First-principles data

r²SCAN+rVV10 with HSE06 band edges predicts that interstitial H in TlRe3Se4Cl2 in P-1 (in the growth that favours it most) has an E_form (EF at midgap) of 1.88 eV.
HSE06 gives a random alloy of InxSc1−xN (x = 0.933) in P63mc a calculated VBM–CBM gap of 1.03 eV.
r²SCAN+rVV10 predicts that a neutral As vacancy in AsTe in Fm-3m (As-rich) has a formation enthalpy of -0.31 eV.
r²SCAN with HSE06 band edges gives a sulfur vacancy (VS) in GaY3S6 in Cmc21 (8b site (0.16, 0.03, 0.29), under growth conditions most favorable to the defect) (remark: further charges may be stable) an E_form (EF at midgap) of 1.15 eV.